First-principles data

Within PBEsol, Au2 Cs1 Rb1 Te2 (space group Pmm2, No. 25) (1 + 1 superlattice) is found to have a mean nearest-neighbour (NN) distance of cesium for a coordination number of 12 of 3.909 angstrom.